DFT results

According to r²SCAN, intermetallic CaNiAl₄ [#51] has a mass density of 3.29 g/cc, a formation energy ΔE_cp relative to the most competing phases of 3 meV atom⁻¹, an atomisation energy per atom of 3.97 eV/atom and a density of states at the Fermi energy of 0.22 per eV per atom. According to r2SCAN+rVV10, mercury cadmium telluride (Hg₂CdTe₃) [#9] has a mass density of 7.15 g/cc, a formation energy ΔE_cp relative to the most competing phases of 4 meV atom⁻¹ and an atomisation energy per atom of 2.00 eV/atom.